DFT results

At the PBE0-D3(BJ) on r2SCAN+rVV10 geometries level, the reaction Si-O + HF → Si-F + H-O of one molecule with one Si-O bond in Si2N2O (amorphous) (at one 1.61 Å bond picked as typical, with the attacked Si bonded to 3 O and 1 N, and the leaving O to 2 Si at an angle of 122° to the bond) (remark: barely checked against measurements; a learned potential made the glass; other bonds change too; probably about 0.2 eV too low, to judge by coupled cluster on molecules; the highest of 2 saddles; the attacked bond doesn't fully break) shows a transition-state energy relative to the gas-phase molecule and pristine glass of 1.45 eV and a ΔE‡ relative to the molecule's lowest minimum beside the bond of 1.69 eV.
At the r2SCAN on r2SCAN+rVV10 geometries level, the reaction Si-CH3 + H2S → Si-SH + CH4 of one molecule with one Si-CH3 bond in organosilicate glass (SiCOH) with two methyl groups to three Si (modelled as Si27C18O45H54) (at one 1.85 Å bond picked as typical, with the attacked Si bonded to 3 O and 1 C, and the leaving C to 3 H and 1 Si at angles of 108°, 112° and 113° to the bond) (remark: barely checked against measurements; the glass is a bond-switching model; probably about 0.2 eV too low, to judge by coupled cluster on molecules) shows a transition-state energy relative to the gas-phase molecule and pristine glass of 2.60 eV and a ΔE‡ relative to the molecule's lowest minimum beside the bond of 2.64 eV.
At the optB88-vdW//r2SCAN+rVV10 level, the reaction MoCl5 → MoCl4* + Cl* at a full inhibitor layer of hexanethiol (bound by HexSH → C6H13S* + ½ H2; 5.6 per nm²), less one molecule per cell, on bare TiN(100) (1.78 nm² cell) (remark: not checked against measurements; from a constrained structure, not a true saddle; the inhibitors move aside, over an unknown barrier; the top may be a constrained point on the way into the layer) shows a transition-state energy relative to the separated reactants of -0.70 eV and a change in transition-state energy on inhibition, inhibited minus uninhibited, most favourable site on each surface of 4.37 eV.
At the ωB97M-V//r2SCAN+rVV10 level, the reaction [C4H10O2Si]H* + HfCp(NMe2)3 → [C4H10O2Si]Hf(C5H5)(NMe2)2* + HNMe2 (HfCp(NMe2)3 = (cyclopentadienyl)tris(dimethylamido)hafnium) at a full inhibitor layer of butyltrihydroxysilane (bound by Si(nBu)(OH)3 + H* → SiC4H11O2* + H2O; 2.8 per nm²) on amorphous SiO2 with 4.1 OH per nm² (1.45 nm² cell) (remark: not checked against measurements; from a constrained structure, not a true saddle; one patch of a glass that a learned potential made; the slab has a lower form; the true top may be higher) shows a transition-state energy relative to the separated reactants of -0.63 eV and an Ea from the adsorbed state of 0.50 eV.
At the rev-vdW-DF2//r2SCAN+rVV10 level, the reaction RuO4 → RuO3* + O* at a full inhibitor layer of aniline (bound by aniline → C6H6N* + ½ H2; 5.4 per nm²), less one molecule per cell, on bare Cu(111) (1.48 nm² cell) (remark: not checked against measurements; from a constrained structure, not a true saddle; the top may be a constrained point on the way into the layer) shows a transition-state energy relative to the separated reactants of 0.56 eV and a change in transition-state energy on inhibition, inhibited minus uninhibited, most favourable site on each surface of 2.35 eV.
According to r2SCAN+rVV10, the reaction Mo(cht)(CO)3 → Mo(cht)(CO)2* + CO (Mo(cht)(CO)3 = tricarbonyl(cycloheptatriene)molybdenum) at a full inhibitor layer of (dimethylamino)trimethylsilane (bound by SiMe3(NMe2) + H* → SiC3H9* + C2H7N; 2.7 per nm²), less one molecule per cell, on OH-terminated amorphous Al2O3 (7.2 OH nm⁻²) (1.11 nm² cell) (remark: not checked against measurements; an unconfirmed saddle; one patch of a glass that a learned potential made; the slab has a lower form) has a transition-state energy relative to the separated reactants of 0.56 eV, an Ea from the adsorbed state of 1.58 eV and a change in transition-state energy on inhibition, inhibited minus uninhibited, most favourable site on each surface of 0.37 eV.
According to HSE06-D3(BJ)//r2SCAN+rVV10, the reaction [C5H7O2]* + RuCp2 → C5H5* + [C5H7O2]Ru(C5H5) (RuCp2 = bis(cyclopentadienyl)ruthenium) at a full inhibitor layer of acetylacetone (enol) (bound by Hacac + NH2* → C5H7O2* + NH3; 3.4 per nm²), less one molecule per cell, on amorphous Si3N4 with surface densities of 4.3 NH2 and 4.3 NH per nm² (1.16 nm² cell) (remark: not checked against measurements; from a constrained structure, not a true saddle; its edge-sharing tetrahedra may be unusually reactive; one patch of a glass that a learned potential made; the slab has a lower form) has a transition-state energy relative to the separated reactants of 5.24 eV and an Ea from the adsorbed state of 5.98 eV.
According to r2SCAN+rVV10, the reaction Ru(EtCp)(dmpd) → C14H19Ru* + H* (by C-H scission; Ru(EtCp)(dmpd) = (2,4-dimethylpentadienyl)(ethylcyclopentadienyl)ruthenium) on Cu2O(100) with 5.6 bridging OH/nm² (model of native copper oxide) (1.43 nm² cell) (remark: this method missed its lab check on barriers) has a transition-state energy relative to the separated reactants of 0.40 eV.